First-principles data

crystal & system & theory & remark & result \\
\hline
isolated neutral Y–Lu atom pair & lowest state found, E_int/V_nn, with V_nn the nuclear repulsion energy & scalar-relativistic r²SCAN & not checked against measurements & screening function (2.4 Å apart) -3.33e-05; screening function (2.6 Å apart) -7.51e-05 \\
isolated neutral H–Re atom pair & lowest state found, E_int/V_nn, with V_nn the nuclear repulsion energy & scalar-relativistic r²SCAN & not checked against measurements & screening function (0.3 Å apart) 0.140; screening function (0.35 Å apart) 0.112; screening function (0.4 Å apart) 0.0912 \\
isolated neutral Sc–Fe atom pair & lowest state found, E_int/V_nn, with V_nn the nuclear repulsion energy & scalar-relativistic r²SCAN & not checked against measurements & screening function (1.1 Å apart) 0.00401; screening function (1.2 Å apart) 0.00226; screening function (1.3 Å apart) 0.00109; screening function (1.4 Å apart) 0.000372; screening function (1.5 Å apart) -2.39e-05; screening function (1.6 Å apart) -0.000268 \\
an isolated pair of neutral Cl and Zr atoms & lowest electronic state found, the interaction energy over the bare nuclei's repulsion & scalar-relativistic r²SCAN & not checked against measurements; r2SCAN's free Zr atom has a configuration that isn't the lowest in CCSD(T) & screening function (1.5 Å apart) 0.00187; screening function (1.6 Å apart) 0.00102; screening function (1.8 Å apart) -0.000111; screening function (2 Å apart) -0.000735 \\
an isolated pair of neutral Na and Kr atoms & lowest electronic state found, the interaction energy over the bare nuclei's repulsion & scalar-relativistic r²SCAN & not checked against measurements & screening function (1.1 Å apart) 0.0104; screening function (1.2 Å apart) 0.00814; screening function (1.3 Å apart) 0.00638; screening function (1.4 Å apart) 0.00493; screening function (1.5 Å apart) 0.00376; screening function (1.6 Å apart) 0.00283 \\
an isolated pair of neutral Ru and Os atoms & lowest electronic state found, the interaction energy over the bare nuclei's repulsion & scalar-relativistic r²SCAN & not checked against measurements & screening function (0.9 Å apart) 0.00731; screening function (1 Å apart) 0.00482 \\
an isolated pair of neutral Ru and Te atoms & lowest electronic state found, the interaction energy over the bare nuclei's repulsion & scalar-relativistic r²SCAN & not checked against measurements & screening function (0.8 Å apart) 0.0155; screening function (0.9 Å apart) 0.0110; screening function (1 Å apart) 0.00790; screening function (1.1 Å apart) 0.00568; screening function (1.2 Å apart) 0.00403; screening function (1.3 Å apart) 0.00283 \\
an isolated pair of neutral Hf and Os atoms & lowest electronic state found, the interaction energy over the bare nuclei's repulsion & scalar-relativistic r²SCAN & not checked against measurements; lacks spin-orbit coupling, which matters here & screening function (1.1 Å apart) 0.00217; screening function (1.2 Å apart) 0.00140; screening function (1.3 Å apart) 0.000869; screening function (1.4 Å apart) 0.000511; screening function (1.5 Å apart) 0.000268; screening function (1.6 Å apart) 0.000106 \\
isolated neutral Ga–Cs atom pair & lowest state found, E_int/V_nn, with V_nn the nuclear repulsion energy & scalar-relativistic r²SCAN & not checked against measurements & screening function (1.3 Å apart) 0.00309; screening function (1.4 Å apart) 0.00231; screening function (1.5 Å apart) 0.00173; screening function (1.6 Å apart) 0.00129; screening function (1.8 Å apart) 0.000709; screening function (2 Å apart) 0.000375 \\
isolated neutral Se–Ru atom pair & lowest state found, E_int/V_nn, with V_nn the nuclear repulsion energy & scalar-relativistic r²SCAN & not checked against measurements & screening function (0.7 Å apart) 0.0227; screening function (0.8 Å apart) 0.0160; screening function (0.9 Å apart) 0.0113; screening function (1 Å apart) 0.00792; screening function (1.1 Å apart) 0.00543; screening function (1.2 Å apart) 0.00365 \\
isolated neutral Ba–Os atom pair & lowest state found, E_int/V_nn, with V_nn the nuclear repulsion energy & scalar-relativistic r²SCAN & not checked against measurements; lacks spin-orbit coupling, which matters here & screening function (1.2 Å apart) 0.00247; screening function (1.3 Å apart) 0.00166; screening function (1.4 Å apart) 0.00110; screening function (1.5 Å apart) 0.000701; screening function (1.6 Å apart) 0.000424; screening function (1.8 Å apart) 0.000107 \\
an isolated pair of neutral Mn and Rb atoms & lowest electronic state found, the interaction energy over the bare nuclei's repulsion & scalar-relativistic r²SCAN & not checked against measurements & screening function (3.25 Å apart) -4.65e-06; screening function (3.5 Å apart) -4.81e-05 \\
isolated neutral Cr–Zn atom pair & lowest state found, E_int/V_nn, with V_nn the nuclear repulsion energy & scalar-relativistic r²SCAN & not checked against measurements & screening function (2 Å apart) 0.000196; screening function (2.2 Å apart) 1.71e-05; screening function (2.4 Å apart) -7.01e-05 \\
isolated neutral Mg–Ru atom pair & lowest state found, E_int/V_nn, with V_nn the nuclear repulsion energy & scalar-relativistic r²SCAN & not checked against measurements & screening function (0.2 Å apart) 0.256; screening function (0.25 Å apart) 0.197; screening function (0.3 Å apart) 0.154; screening function (0.35 Å apart) 0.124; screening function (0.4 Å apart) 0.102; screening function (0.45 Å apart) 0.0834 \\
isolated neutral O–V atom pair & lowest state found, E_int/V_nn, with V_nn the nuclear repulsion energy & scalar-relativistic r²SCAN & not checked against measurements & screening function (0.125 Å apart) 0.434; screening function (0.15 Å apart) 0.380; screening function (0.2 Å apart) 0.292; screening function (0.25 Å apart) 0.226; screening function (0.3 Å apart) 0.180; screening function (0.35 Å apart) 0.146 \\
an isolated pair of neutral C and Rb atoms & lowest electronic state found, the interaction energy over the bare nuclei's repulsion & scalar-relativistic r²SCAN & not checked against measurements & screening function (1.5 Å apart) 0.00216; screening function (1.6 Å apart) 0.00146; screening function (1.8 Å apart) 0.000558; screening function (2 Å apart) -0.000473; screening function (2.2 Å apart) -0.00122 \\
isolated neutral Sn–La atom pair & lowest state found, E_int/V_nn, with V_nn the nuclear repulsion energy & scalar-relativistic r²SCAN & not checked against measurements; r2SCAN's free La atom has a configuration that isn't the lowest in CCSD(T) & screening function (1.2 Å apart) 0.00401; screening function (1.3 Å apart) 0.00300; screening function (1.4 Å apart) 0.00225; screening function (1.5 Å apart) 0.00167; screening function (1.6 Å apart) 0.00122; screening function (1.8 Å apart) 0.000607 \\
isolated neutral Rb–Tc atom pair & lowest state found, E_int/V_nn, with V_nn the nuclear repulsion energy & scalar-relativistic r²SCAN & not checked against measurements; r2SCAN's free Tc atom has a configuration that isn't the lowest in CCSD(T) & screening function (1 Å apart) 0.00852; screening function (1.1 Å apart) 0.00598; screening function (1.2 Å apart) 0.00421; screening function (1.3 Å apart) 0.00299; screening function (1.4 Å apart) 0.00213; screening function (1.5 Å apart) 0.00149 \\
isolated neutral Sc–Pb atom pair & lowest state found, E_int/V_nn, with V_nn the nuclear repulsion energy & scalar-relativistic r²SCAN & not checked against measurements; lacks spin-orbit coupling, which matters here & screening function (1 Å apart) 0.00772; screening function (1.1 Å apart) 0.00570; screening function (1.2 Å apart) 0.00423; screening function (1.3 Å apart) 0.00312; screening function (1.4 Å apart) 0.00229; screening function (1.5 Å apart) 0.00166 \\
an isolated pair of neutral Ni and Ge atoms & lowest electronic state found, the interaction energy over the bare nuclei's repulsion & scalar-relativistic r²SCAN & not checked against measurements & screening function (2 Å apart) -0.000429 \\
system of two uncharged Kr atoms in free space & lowest state found, E_int/V_nn, with V_nn the nuclear repulsion energy & scalar-relativistic r²SCAN & this method missed its lab check on noble gases' repulsion below 80 eV & screening function (1.3 Å apart) 0.00452; screening function (1.4 Å apart) 0.00358; screening function (1.5 Å apart) 0.00287; screening function (1.6 Å apart) 0.00233; screening function (1.8 Å apart) 0.00148; screening function (2 Å apart) 0.000914 \\
isolated neutral Be–K atom pair & lowest state found, E_int/V_nn, with V_nn the nuclear repulsion energy & scalar-relativistic r²SCAN & not checked against measurements & screening function (2.2 Å apart) 0.00215; screening function (2.4 Å apart) 0.00121; screening function (2.6 Å apart) 0.000432; screening function (2.8 Å apart) -0.000320; screening function (3 Å apart) -0.000796 \\
an isolated pair of neutral H and Kr atoms & lowest electronic state found, the interaction energy over the bare nuclei's repulsion & scalar-relativistic r²SCAN & not checked against measurements & screening function (1.2 Å apart) 0.0111; screening function (1.3 Å apart) 0.00872; screening function (1.4 Å apart) 0.00690; screening function (1.5 Å apart) 0.00544; screening function (1.6 Å apart) 0.00425; screening function (1.8 Å apart) 0.00253 \\
an isolated pair of neutral P and As atoms & lowest electronic state found, the interaction energy over the bare nuclei's repulsion & scalar-relativistic r²SCAN & not checked against measurements & screening function (0.2 Å apart) 0.263; screening function (0.25 Å apart) 0.204; screening function (0.3 Å apart) 0.159; screening function (0.35 Å apart) 0.125; screening function (0.4 Å apart) 0.101; screening function (0.45 Å apart) 0.0834 \\